Computed values

the N-terminated (10-11) surface of epsilon-phase TaN containing one Al-on-Ta point defect at a depth of 0.9 Å was studied in rev-vdW-DF2, where its Al height above the topmost atoms of the clean surface equals -1.00 Å, its Al displacement from the ideal lattice site equals 0.16 Å, its Al–N NN distance equals 1.91 Å, its Al–Ta NN distance equals 2.77 Å, its Bader charge of the aluminum atom equals 2.14 e and its max. host atom displacement equals 0.16 Å.